First-principles data

HSE06 run on Ti5AuIn4 in P4/mmm finished: density of states within about 0.2 eV of the Fermi energy = 0.600 states/eV per atom
rev-vdW-DF2 run on HfTi2Ga2 in P4/mbm finished: density of states within about 0.2 eV of the Fermi energy = 1.008 states/eV per atom
r²SCAN run on SrIrZnSn in R3m, (11-20) face, 4.4 Å film (remark: doubtful) finished: density of states within about 0.2 eV of the Fermi energy = 0.422 states/eV per atom
r²SCAN run on HfPd2Cu in I4/mmm finished: density of states within about 0.2 eV of the Fermi energy = 0.361 states/eV per atom, mean carrier speed at the Fermi energy = 5.621 10⁵ m/s
PBEsol+D3(BJ) run on Cu3In in P6_3/mmc, (0001) face, 6.4 Å film finished: density of states within about 0.2 eV of the Fermi energy = 0.411 states/eV per atom
HSE06 run on Ti4MoBi in C2/m, (100) face, 14.3 Å film finished: density of states within about 0.2 eV of the Fermi energy = 0.556 states/eV per atom
WC run on MoCr3Rh4 in I4/mmm (remark: not the ground state) finished: density of states within about 0.2 eV of the Fermi energy = 0.822 states/eV per atom, spin polarization P close to the Fermi level = 4.77 %, largest single-site spin moment (m_max) = 0.800 μ_B
HSE06 run on YZr5Zn6 in Immm, (001) face, 14.1 Å film finished: density of states within about 0.2 eV of the Fermi energy = 0.500 states/eV per atom
HSE06 run on La3Pt4Ge2 in C2/m, (001) face, 16.5 Å film finished: density of states within about 0.2 eV of the Fermi energy = 0.447 states/eV per atom
r²SCAN run on YPtZnAl2 in I4mm finished: density of states within about 0.2 eV of the Fermi energy = 0.460 states/eV per atom
WC run on Sc2Al3Ge2, (100) film, about 10 Å thick (on the ordered crystal's own axes) finished: density of states within about 0.2 eV of the Fermi energy = 0.566 states/eV per atom
HSE06 run on Ta5Mo in P-3m1, (10-10) face, 12.0 Å film finished: density of states within about 0.2 eV of the Fermi energy = 0.892 states/eV per atom
LDA+SOC run on LaFeO3 in R-3c, (11-20) face, 5.4 Å film finished: density of states within about 0.2 eV of the Fermi energy = 0.586 states/eV per atom, largest single-site spin moment (m_max) = 2.844 μ_B, maximum absolute m_orb over all atomic sites = 0.067 μ_B
r2SCAN+rVV10 run on PdV2Te6 in C2/m, ultrathin sheet, 2 layers finished: density of states within about 0.2 eV of the Fermi energy = 0.483 states/eV per atom, spin polarization P close to the Fermi level = 49.94 %, largest single-site spin moment (m_max) = 1.839 μ_B
r²SCAN run on BaAuGe in P-6m2, (11-20) face, 11.1 Å film finished: density of states within about 0.2 eV of the Fermi energy = 0.759 states/eV per atom
HSE06 run on OsAl in Pm-3m, (110) face, 10.6 Å film finished: density of states within about 0.2 eV of the Fermi energy = 0.679 states/eV per atom